Simulation summary

With r2SCAN+D3, we obtain for SiH₄ (#198) a net magnetic moment μ of 0.00 μ_B/atom. Calculations on NaPF₆ (#206) with r2SCAN0 yield a calculated minimum direct energy gap of 11.47 eV, a density of 3.08 g/cm3 and a decomposition energy (negative if stable) of 22 meV/atom. In the lab, NaPF6 (cubic, Fm-3m) shows a density of 2.505 g/cm³. With r²SCAN, we obtain for TiNiBe intermetallic (#63) (remark: the magnetic order is undecided) a net magnetic moment μ of 0.15 μ_B/atom. With r²SCAN, we obtain for the (100) facet of VZn₃ intermetallic (#123) a surface energy per unit area of 1.68 J/m².